Calculated properties

HgP2Rb4 (R-3m)
functional: GGA-PBEsol
mh* (harmonic average over directions): 1.779 m_0
Voigt–Reuss–Hill shear modulus: 7.65 GPa
Young's modulus (Voigt–Reuss–Hill average): 19.80 GPa
C11: 27.65 GPa
C12: 10.26 GPa

TiRhAl2 (P4mm)
functional: PET-OMat-S (machine-learned potential)
atomic volume: 15.0 Å³ per atom

PdPt (P-6m2)
functional: r²SCAN
resistivity–mean free path product in the basal plane: 4.023 10⁻¹⁶ Ω m²
out-of-plane (c-axis) ρλ product: 10.96 10⁻¹⁶ Ω m²

Zn4S3Te (Amm2)
functional: HISS
computed minimum direct energy gap: 2.109 eV

YHTeSe (Pm)
functional: PET-OMAD-S+D3(BJ) (machine-learned potential)
E_f: -0.94 eV per atom

VRuIrGa (F-43m), at 4.5 GPa
functional: LDA
magnetic moment per atom: 0.20 μ_B/atom

ordered Mg0.5Zn0.5O (P3m1), -2% biaxial strain in the (0001) plane
functional: LDA
energy difference ΔE with respect to the unstrained lattice: 5.690 meV per atom
mean biaxial stress (tension positive): -4.104 GPa

ordered Ga0.5Al0.5N (P4/mmm), +1% biaxial strain in the (100) plane
functional: r²SCAN
unit-cell parameter c: 4.181 Å
density: 5.755 g/cm³
average nearest-neighbor distance ⟨dNN⟩: 2.075 Å
shortest center-to-vertex distance in the N coordination polyhedron: 2.075 Å
distance from nitrogen to the furthest atom in its first coordination sphere: 2.091 Å
ε⊥ (normal to the (100) plane): -0.326 %

ordered CuGe0.5Si0.5As2 (I-42m)
functional: r2SCAN+SOC
electronic DOS in a window of about ±0.2 eV centered on the Fermi energy: 0.316 states/eV per atom

Ir2NiPt (I-4m2), +1.5% biaxial strain in the (001) plane
functional: PBEsol+DMFT
largest lasting magnetic moment of any d shell in the paramagnetic regime: 0.230 Bohr magnetons
instantaneous d-shell moment (maximum over sites): 1.061 Bohr magnetons
mass enhancement m*/m: 1.310

AgBSe2 (Cc), at 8 GPa
functional: HSE
remark: doubtful; without LO-TO splitting
highest-frequency Γ mode without LO–TO splitting: 710 cm-1

As2BiCsZn4 (P4/mmm)
functional: GGA-PBEsol
atomic volume: 24.4 Å³ per atom

Bi2Ga3In2P3 (R3m)
functional: r2SCAN+SOC
electronic DOS in a window of about ±0.2 eV centered on the Fermi energy: 0.122 states/eV per atom

In2GeO (R-3m)
functional: GGA-PBEsol
C11: 69.07 GPa
C12: 90.35 GPa
C13: 56.94 GPa
C33: 91.06 GPa
C44: -2.88 GPa

GeTe2 (I4/mmm)
functional: HSE
remark: doubtful: it includes the strain energy of another functional's geometry
E_f: 0.08 eV per atom

hexagonal BN, +1.5% uniaxial strain along [1-100]
functional: HSE
computed band gap: 5.43 eV
experiment: unstrained BN (hexagonal, P63/mmc): band gap 6.4 eV (approximate)